We ran r²SCAN on AgMn2GaS4 (space group Pmn21) and found that its volume is 21.5 Å³ per atom.
When PtBr2 (platinous bromide) (space group C2/m) is calculated with HSE06+D3, the magnetic moment is 0.00 μB per atom.
We ran r²SCAN on Be4Zr3Si2 (space group P-62m) and found that its formation energy is -0.61 eV per atom.
We ran r2SCAN+rVV10 on Cu2GeTe3 (space group Cc) and found that its density is 6.11 g/cm³, its energy above competing phases is 15 meV/atom and its cohesive energy is 3.40 eV/atom. When Cu2GeTe3 (phase not stated) is measured, the density is 5.92 g/cm³.
We ran vdW-DF-cx on γ-copper monobromide and found that its formation energy is -0.20 eV per atom. As measured, it has a formation enthalpy of -104.6 kJ/mol (sphalerite).
When Cr2ErB6 (space group Immm) is calculated with GGA-PBE, the bulk modulus is 237 GPa.
When Np2TlO6 (space group P4/nmm) is calculated with r²SCAN, the formation energy is -2.76 eV per atom.
We ran r2SCAN+U+rVV10 on Mn6Ge11O28 (space group P-1) (remark: the magnetic order is undecided) and found that its magnetic moment is 0.22 μB per atom.
We ran r²SCAN on PbHgEu (space group P63mc) and found that its density is 10.62 g/cm³, its energy above competing phases is -22 meV/atom, its cohesive energy is 2.40 eV/atom and its states at Fermi level is 0.16 per eV per atom.
We ran r²SCAN on MnNaRb2F6 (space group I4/mmm) and found that its density is 4.01 g/cm³, its energy above competing phases is -32 meV/atom and its cohesive energy is 4.15 eV/atom.
When LiH3CO4 (space group P1) is calculated with a learned potential, which relaxed it where DFT didn't, the volume, as a learned potential alone relaxes it is 8.34 Å³ per atom.
When PtFe4P (space group P-3m1) is calculated with r²SCAN, the volume is 12.4 Å³ per atom.
When Zr3Fe3BeGe2 (space group P-62m) is calculated with GGA-PBE, the formation energy is -0.50 eV per atom.
We ran r²SCAN on LiOCN (space group R3m) and found that its computed band gap is 5.35 eV.
We ran r2SCAN+U on NiEu2BaO5 (space group Immm) and found that its density is 7.52 g/cm³.
We ran r²SCAN on Ni4KTe2Se2 (space group I4/mmm) and found that its density is 6.12 g/cm³, its energy above competing phases is 30 meV/atom, its cohesive energy is 3.66 eV/atom and its states at Fermi level is 0.56 per eV per atom.
We ran HSE on Cs2Se (dicesium selenide) (space group P4/mmm) and found that its computed band gap is 1.70 eV.
When RbF·2H2O (space group Fmm2) is calculated with r²SCAN, the volume is 11.1 Å³ per atom.
When CrCaF7 (space group Imma) is calculated with r2SCAN+U (remark: the magnetic order is undecided), the magnetic moment is 0.11 μB per atom.
When Cu2Sr11S7 (space group R3m) (non-spin-polarized) is calculated with r²SCAN, the volume is 31.2 Å³ per atom.
When Ga6Cu2Nd (space group P4/mmm) is calculated with r²SCAN, the volume is 17.3 Å³ per atom.
We ran GGA-PBEsol on CuCaO2 (space group Cmcm) and found that its density is 4.57 g/cm³.
When Mn2CuBaKS4 (space group Cmme) is calculated with r²SCAN, the largest atomic moment is 3.99 μB, the magnetisation is 0.00 T and the lead of parallel spins over the best other order is -148 meV per magnetic atom.
When Co4Li7O11 (space group P1) is calculated with r2SCAN+U, the density is 4.39 g/cm³ and the energy above competing phases is 50 meV/atom.